Computed values

Crystal; Symmetry; System; Theory; Remark; Anisotropic component (A∥ − A_iso)/2 of the ⁹¹Zr hyperfine tensor [MHz]
ordered Hf0.5Zr0.5O2; Pc; titanium atom occupying a hafnium lattice site, polar orthorhombic phase, Hf and Zr in alternate (001) planes, charge -2, spin 1, about C1 symmetry, nucleus: Zr with 7 O at 2.05 to 2.34 Å, 3.38 Å from the atom with the most spin; DD-PBE0 on HSE06 geometries; "hardly checked against measurements for such a metal; the isotropic part lacks core polarization"; -0.23